Simulation summary

compound  case  functional  remark  C_Q(¹⁷O) [MHz]  EFG tensor asymmetry
low-density a-InGaZnO4 model with ρ = 5.24 g·cm⁻³  O atom (bonded to 1 In, 1 Ga and 1 Zn at 1.89 to 2.05 Å), defect-free, quenched sample 4  DFT-r2SCAN  such values missed their lab check; a learned potential made the glass  4.78  0.89